- Ti2Ir2Au (space group P4/mbm), Pd_Ir, sublattice concentration 1/12: DFT (LDA) (remark: doubtful: it includes the strain energy of another functional's geometry) substitution energy 0.21 eV
- TiNi2Si3 (space group I4/mmm), Pd_Ni (5-fold site), sublattice concentration 1/16: MACE-MPA-0 (machine-learned potential) substitution energy 0.70 eV
- Nb3Te4 (space group P6_3/m), Mn_Nb, sublattice concentration 1/18: DFT-r2SCAN substitution energy 0.63 eV
- HfPd6Ag (space group P4/mmm), Au_Pd (next to 4 Ag and 8 Pd), sublattice concentration 1/24: PET-OMat-S (machine-learned potential) substitution energy -0.25 eV
- Ge (space group P43212), Re substituting for Ge (site 1 of 2), 1 in 48: DFT-PBEsol (remark: doubtful) substitution energy 3.32 eV
- Ba6Ni5O15 (space group R32), Au_Ni (site 2 of 3), sublattice concentration 1/5: DFT-PBEsol substitution energy 2.99 eV
- Y2CoIn8 (space group Cmmm), Hf_Y, sublattice concentration 1/6: r²SCAN+rVV10+SOC substitution energy 1.61 eV
- ScZn2Ge (space group P4/mmm), Si_Ge, sublattice concentration 1/8: DFT-r2SCAN substitution energy 0.15 eV
- GaAl6NP6 (space group Cm), Mg substituting for Al (site 2 of 6), 1 in 18: DFT-PBEsol (remark: doubtful) substitution energy 1.21 eV
- Pt3Al (space group P4/mbm), Li substituting for Al, 1 in 8: DFT-HSE06 (remark: doubtful) substitution energy 1.70 eV
- Y2Rh3PdGa4 (space group C222), Ti_Y, sublattice concentration 1/6: PET-OMat-S (machine-learned potential) substitution energy 2.26 eV
- Cd6HgSe3Te4 (space group Imm2), S_Te (site 1 of 4), sublattice concentration 1/8: DFT-PBEsol substitution energy -0.47 eV